Computed values

formula & case & method & Bader charge of O (one atom 2.2 Å from the defect's centre) [e] & Bader charge of O (mean over 2 atoms 2.3 Å from the defect's centre) [e] & Bader charge of O (one atom 2.7 Å from the defect's centre) [e] & Bader charge of Hf (one atom 2.8 Å from the defect's centre) [e] & Bader charge of O (one atom 2.9 Å from the defect's centre) [e] & Bader charge of Hf (one atom 3.1 Å from the defect's centre) [e] \\
\hline
monoclinic HfO2 & (Y_Hf + F_O) complex, charge state 0, at the O site coordinated by 3 Hf at 2.04–2.14 Å & r2SCAN & -1.36 & -1.31 & -1.37 & 2.65 & -1.36 & 2.65 \\